Task: estimate the HSE result for B on N's site next to B on N's site in h-BN in P63/mmc (at the measured lattice, charge +1, spin 1/2, about Cs symmetry, nucleus: B with 2 N at 1.44 to 1.45 Å and 1 B at 1.79 Å, 1.79 Å from the atom with the most spin, mean of 2 alike) (remark: in a test radical the isotropic part was over 25% off the all-electron value).
Answer: isotropic ¹¹B hyperfine coupling a -8.67 MHz and axial ¹¹B hyperfine coupling b (A∥ = a + 2b) 0.61 MHz